Within HSE06, a (001)-oriented surface of AlPd₄ (space group P2₁3) (film thickness 13.2 Å) is found to have a DOS near EF (about ±0.2 eV) of 0.255 states/eV per atom.

Within LDA, Cl_O in cubic perovskite NbBaO₃ (space group Pm3̄m) (substitution level 1/24) (remark: doubtful) is found to have a DOS near EF (about ±0.4 eV) of 0.287 states/eV per atom.

Within PBEsol, the (110) surface of MnCo2Al (space group Fm-3m) (8.0 Å film) is found to have a total magnetic moment per atom of 1.04 Bohr magnetons per atom.

Within HSE06, a (110)-oriented surface of BiGaPt₂Zr₂ (space group I4̄2d) (film thickness 8.9 Å) is found to have an electron affinity χ of 3.82 eV.

Within SOGGA, TlLa₅SeS₃ (space group Cm) is found to have a DOS near EF (about ±0.4 eV) of 0.489 states/eV per atom and a mixing energy relative to La₅TlSe₄ and La₅TlS₄ in the I4/m structure of 4.615 meV atom⁻¹.

LaTiO3 (space group C2/m) was studied in MGGAC, where its DOS near EF (about ±0.2 eV) equals 0.213 states/eV per atom.

Ca substituting for Y in YCu2Al3 (space group P6/mmm) (1 in 6) was studied in HSE06, where its DOS near EF (about ±0.4 eV) equals 0.215 states/eV per atom.

Within r2SCAN, Al₂PAs (space group P2₁/m) is found to have an electron band mass of 0.22 m₀.